Calculated properties

Sr2OI2 (Ibam)
functional: HSE06@PBE
computed lowest direct bandgap: 4.396 eV